When the reaction O-H* + Ir(MeCp)(chd) → O-Ir(MeCp)(chd·H)* (Ir(MeCp)(chd) = (1,3-cyclohexadiene)(methylcyclopentadienyl)iridium) at a full inhibitor layer of (dimethylamino)trimethylsilane (bound by SiMe3(NMe2) + H* → SiC3H9* + C2H7N; 2.8 per nm²), less one molecule per cell, on amorphous SiO2 with 4.1 OH per nm² (1.45 nm² cell) is calculated with r2SCAN+rVV10 (remark: one patch of a glass that a learned potential made; the slab has a lower form), the reacting H-C distance at the transition state is 1.48 Å, the reacting Ir-O distance at the transition state is 3.69 Å, the shortest reacting O–H bond distance in the transition-state structure, of 3 is 0.99 Å, the d(O–H)_TS, longest of 3 reacting pairs is 1.72 Å and the reacting Ir-C distance at the transition state is 2.27 Å.

We ran r2SCAN+rVV10 on HfCl4 adsorbed on a full inhibitor layer of imidazole (bound by imidazole → C3H3N2* + ½ H2; 6.1 per nm²) on Cu(111) (clean surface) (1.48 nm² cell) (remark: not checked against measurements) and found that its molecular adsorption energy, E(surface + molecule) − E(surface) − E(molecule) is -0.46 eV.

When the reaction Ru(tmm)(CO)3 → Ru(tmm)(CO)2* + CO (Ru(tmm)(CO)3 = tricarbonyl(trimethylenemethane)ruthenium) on pristine amorphous HfO2 (1.19 nm² cell) is calculated with r2SCAN+rVV10 (remark: one patch of a glass that a learned potential made), the reaction energy for desorption of the gaseous product is 0.35 eV.

We ran rev-vdW-DF2//r2SCAN+rVV10 on the reaction [C6H6N]* + HfCl4 → Cl* + [C6H6N]HfCl3 at a full inhibitor layer of aniline (bound by aniline → C6H6N* + ½ H2; 3.5 per nm²) on W(110), with half a layer of O in threefold hollows (2×1) (1.70 nm² cell) (remark: not checked against measurements) and found that its overall reaction energy, separated reactants to separated products is 0.71 eV.

When MoCl5 adsorbed on a full inhibitor layer of FC6H4NH2 (bound by FC6H4NH2 + OH* → C6H5NF* + H2O; 3.6 per nm²) on OH-terminated amorphous Al2O3 (7.2 OH nm⁻²) (1.11 nm² cell, gas at 10 Pa) is calculated with transition-state theory on HSE06-D3(BJ)//r2SCAN+rVV10 (remark: not checked against measurements; one patch of a glass that a learned potential made; the adsorbed precursor is ionized, so this holds only at about one per cell; the slab has a lower form; with estimated vibrations), the log10 of the fractional coverage of physisorbed or chemisorbed intact molecules in equilibrium with the gas at 400 °C, not counting reactions is -3.1.

We ran r2SCAN+rVV10 on the reaction Ta(NtBu)(NMe2)3 → C10H26N4Ta* + H* (by C-H scission; Ta(NtBu)(NMe2)3 = (tert-butylimido)tris(dimethylamido)tantalum) at a full inhibitor layer of butanethiol (bound by BuSH → C4H9S* + ½ H2; 5.7 per nm²) on Ru(0001) (clean surface) (1.57 nm² cell) (remark: not checked against measurements; a surface atom is drawn up, over an unknown barrier; from a constrained structure, not a true saddle) and found that its transition-state energy relative to the separated reactants is 4.70 eV, its transition-state energy relative to the adsorbed state is 5.45 eV and its inhibitor-induced shift in transition-state energy (inhibited minus uninhibited surface, each at its best site) is 8.29 eV.

When the reaction Mo(CO)6 → Mo(CO)5* + CO* at a full inhibitor layer of iodoethane (bound by EtI → C2H5* + I*; 1.7 per nm²) on clean (100) surface of TiN (1.78 nm² cell, gas at 10 Pa) is calculated with transition-state theory on optB88-vdW//r2SCAN+rVV10 (remark: not checked against measurements; its electronic state is in doubt; the inhibitors move aside, over an unknown barrier; with estimated vibrations), the Ea(from adsorbed state, 250 °C) in the Arrhenius rate law is 1.02 eV, the lg(k/s⁻¹) for the reaction starting from the adsorbed state, 250 °C is 3.3, the lg(k_rev/s⁻¹), T = 250 °C is 6.1 and the log10(r_fwd / s⁻¹) per site at 250 °C, reverse reaction neglected is 1.4.

When the reaction Mo(CO)6 → Mo(CO)5* + CO* at a full inhibitor layer of acetic acid (bound by AcOH → C2H3O* + O* + ½ H2; 3.9 per nm²), less one molecule per cell, on bare Mo(110) (1.54 nm² cell, gas at 10 Pa) is calculated with transition-state theory on r2SCAN+rVV10 (remark: not checked against measurements; from a constrained structure, not a true saddle; no saddle was found; the product can fall back, so it assumes a further step that takes 1 s; with estimated vibrations), the lg(r_net / s⁻¹) per site, competing pathways excluded, T = 150 °C is 4.2, the lg(r_net / s⁻¹) per site, competing pathways excluded, T = 250 °C is 3.4 and the lg(r_net / s⁻¹) per site, competing pathways excluded, T = 350 °C is 0.5.

We ran transition-state theory on optB88-vdW//r2SCAN+rVV10 on bis(ethylcyclopentadienyl)ruthenium adsorbed on a full inhibitor layer of (dimethylamino)trimethylsilane (bound by SiMe3(NMe2) + H* → SiC3H9* + C2H7N; 2.3 per nm²), less one molecule per cell, on hydroxylated rutile SnO2(110), with 4.7 terminal OH and 4.7 bridging OH per nm² (1.29 nm² cell) (remark: not checked against measurements; sensitive to the slab's thickness; with estimated vibrations) and found that its activation energy of non-dissociative desorption at 250 °C (Arrhenius) is 1.20 eV, its log10 of the first-order rate constant for molecular desorption in s⁻¹ at 150 °C is 3.9, its log10 of the first-order rate constant for molecular desorption in s⁻¹ at 250 °C is 6.7 and its log10 of the first-order rate constant for molecular desorption in s⁻¹ at 350 °C is 8.5.

We ran rev-vdW-DF2//r2SCAN+rVV10 on the reaction Ru(dmbd)(CO)3 → Ru(dmbd)(CO)2* + CO (Ru(dmbd)(CO)3 = tricarbonyl(2,3-dimethylbutadiene)ruthenium) on β-Si3N4(0001) (surface coverage per nm²: 6.0 Cl, 6.0 NH) (1.50 nm² cell) (remark: r2SCAN+rVV10 missed its lab check on barriers) and found that its transition-state energy relative to the adsorbed state is 1.66 eV and its transition-state energy relative to the separated reactants is 1.25 eV.

We ran transition-state theory on r2SCAN+rVV10 on the reaction O-H* + Ru(EtCp)(dmpd) → O-Ru(dmpd)* + EtCpH (Ru(EtCp)(dmpd) = (2,4-dimethylpentadienyl)(ethylcyclopentadienyl)ruthenium) on amorphous MoO3 with 4.1 × 10¹⁴ OH/cm² (model of Mo native oxide) (1.46 nm² cell, gas at 10 Pa) (remark: this method missed its lab check on sticking probabilities; a spin crossing wasn't calculated; an approximate top, which may be no true saddle; an electron probably moves on adsorption; its electronic state is in doubt; one patch of a glass that a learned potential made; the adsorbed molecule is an ion; the path was followed in a higher electronic state; with estimated vibrations) and found that its log10 of the pre-exponential factor for the reaction from the adsorbed state in s⁻¹ at 250 °C is 11.6 and its lg(k/s⁻¹) for the reaction starting from the adsorbed state, 250 °C is -3.3.